DFT results

monoclinic zirconia (P2_1/c, monoclinic), Ca substitutional on Zr complexed with a N substitutional on O, charge +2, spin 1/2, on the O site with 3 Zr at a mean 2.09 Å, about C1 symmetry, nucleus: Zr with 7 O at 2.04 to 2.32 Å, 3.12 Å from the atom with the most spin
functional: HSE06 hybrid DFT
remark: the isotropic part is numerically unsure by about 3 MHz; the isotropic part lacks core polarization
isotropic ⁹¹Zr hyperfine coupling a: -14.5 MHz